Simulation summary

r²SCAN+rVV10 gives trigonal La2O3(0001) on Au2O3(010) an interface separation energy of 2.29 J m-2, a shortest interatomic distance across the interface of 1.96 Å and a dipole potential step across the interface of -1.65 eV.